Calculations on monoclinic Ca$_{2}$P$_{2}$S$_{6}$ in P2$_{1}$/c with DFT-r2SCAN yield a conduction-band effective mass 5° off the bc-plane normal of 0.96 mₑ, a m$_{e}$* (5° from [001]) of 2.0 mₑ and an effective electron mass in the b direction of 3.5 mₑ.
With DFT-r2SCAN, we obtain for orthorhombic Sr$_{2}$PtSi$_{3}$ in Fmmm a worst-axis resistivity scaling figure of merit ρ$_{0}$ × λ of 64.5 ×10⁻¹⁶ Ω m².
With r2SCAN shifted to the HSE06 gap, we obtain for hexagonal LaAgO$_{2}$ in P6$_{3}$/mmc a direct optical absorption onset E$_{onset}$ at 1 μm⁻¹ of 4.41 eV, a calculated absorption threshold measured from the band-gap energy of 0.17 eV, a direct optical absorption onset E$_{onset}$ at 10 μm⁻¹ of 4.46 eV, a direct absorption coefficient at 589 nm of 0.00 per μm and a theoretical maximum power conversion efficiency of a 0.5 μm thick solar cell from direct absorption of 0.0 %.
Calculations on orthorhombic CePdZn in Pnma with DFT-r2SCAN yield an average Bader charge of Ce of 1.38 e, an average Bader charge of Pd of -1.20 e and an average Bader charge of Zn of -0.17 e.
Calculations on Sr2Pt8Ge in Amm2 with DFT-r2SCAN yield a magnitude of C$_{Q}$(Ge) of 40.1 MHz and a position of the highest-frequency peak in the germanium NQR spectrum of 6.52 MHz.
Calculations on hexagonal BaAl(BO$_{3}$)F$_{2}$ in P6$_{3}$/m with DFT-r2SCAN yield an electron mass m* in the basal (ab) plane of 0.47 mₑ and an effective electron mass in the c direction of 0.47 mₑ.
Calculations on monoclinic C$_{8}$H$_{20}$Br$_{2}$CoN$_{4}$O$_{4}$ in P2$_{1}$/c with r2SCAN+rVV10 yield a ΔE$_{hull}$ of 336 meV/atom, a cohesive energy (E$_{coh}$) of 4.01 eV/atom and a mass density of 1.92 g cm⁻³.
With r2SCAN+rVV10, we obtain for orthorhombic C$_{6}$H$_{6}$N$_{4}$Ni in Pbcn an effective electron mass in the b direction of 0.76 mₑ and an effective electron mass in the a direction of 1.0 mₑ.
Calculations on MnCo5Ga6 in Immm with DFT-r2SCAN yield a g(E$_{F}$) of 0.31 per eV per atom.
With DFT-r2SCAN, we obtain for triclinic SrAg$_{2}$ScF$_{8}$ in P$\bar{1}$ a m$_{h}$ at 5° to [001] of 2.0 mₑ and a hole effective mass at 5 degrees from the crystallographic a direction of 23 mₑ.
With DFT-r2SCAN, we obtain for tetragonal BaAu$_{2}$In$_{2}$ in I4/mmm an average Bader volume of Ba of 27.2 Å3, an average Bader volume of Au of 29.1 Å3 and an average Bader volume of In of 22.9 Å3.
Calculations on cubic ThIrSb in F$\bar{4}$3m with r2SCAN+rVV10 shifted to the HSE06 gap yield a direct absorption coefficient at 589 nm of 37 per μm and a theoretical maximum power conversion efficiency of a 0.5 μm thick solar cell from direct absorption of 29.9 %.